HSE06 predicts that SnSi$_5$ [C222, no. 21] has a calculated band-gap energy of 0.89 eV.
HSE06+D3 predicts that Hf4ZrS9Se [P3m1] has a calculated lowest direct bandgap of 1.858 eV and a hole effective mass m$_h$* harmonically averaged over directions of 0.318 m_e.
MACE-MPA-0 (machine-learned potential) gives CrNi$_2$Al$_3$ [P4/mmm, no. 123] (remark: not the ground state) a V/N of 12.6 A^3/atom.
r²SCAN+SOC gives Lu$_5$Ru$_4$In [P4/mmm, no. 123] (at the lattice parameters of Sc$_5$Ru$_4$In) a mean density of states in a window of roughly ±0.2 eV centred on E$_F$ of 0.531 states/eV per atom.
MACE-MPA-0 (machine-learned potential) gives CuInSi$_2$O$_6$ [R3, no. 146] a bulk modulus of 165 GPa.
PBEsol predicts that CaSb$_2$O$_4$ [I4/mmm, no. 139] (remark: doubtful: two programs disagree under PBEsol) has a ΔH$_f$ of -1.74 eV/atom.
PBEsol predicts that InSnBi [I4mm] has a V/N of 27.6 A^3/atom.
revTPSS gives CrRh$_2$Pb [I4/mmm, no. 139] (+2% biaxial strain parallel to (001)) a reflectance at 589 nm of 64.72 %, an index of refraction at 589 nm of 3.539, an extinction coefficient k at 589 nm of 4.418, an index of refraction at 193 nm of 1.665 and an extinction coefficient k at 193 nm of 1.966.
LAK predicts that KH2PO3S [Cm] (+2% biaxial strain in the (001) plane) has a calculated lowest direct bandgap of 5.226 eV.
r²SCAN+D4 gives C2H7N3O2 [P-1] a calculated band-gap energy of 4.02 eV.
PBEsol+DMFT gives Pt$_{10}$NiPd [P2/m, no. 10] a largest screened d-shell local moment in the paramagnetic phase of 0.474 μ_B, a max. instantaneous d moment of 1.050 μ_B and a m*/m$_{band}$ of 1.229.
LDA gives a sheet of SnS2 an E$_{vac}$ − E$_{CBM}$ of 5.52 eV.
HSE06 predicts that Mo$_2$IrCo [P4/mmm, no. 123] (remark: doubtful: it includes the strain energy of another functional's geometry) has a ΔH$_f$ of 0.05 eV/atom.
Measurements on GaAs (F-43m) find a refractive index of 3.3 (below the gap). PBEsol gives WZ gallium arsenide an onset energy of strong light absorption (abs. coeff. 10/μm) of 1.946 eV, a reflectance at 589 nm of 40.22 %, an index of refraction at 589 nm of 4.358, an extinction coefficient k at 589 nm of 0.671, an index of refraction at 193 nm of 1.015 and an extinction coefficient k at 193 nm of 2.556.
revTPSS predicts that PbZrO3 [R-3c] has a m$_e$* of 0.40 m_e.
PBEsol gives Ga2Al4N3P3 [Cm] (+2% biaxial strain in the (100) plane) an E$_{strain}$ of 8.582 meV per atom and an average of the two in-plane principal stresses (tension taken as positive) of 4.559 GPa.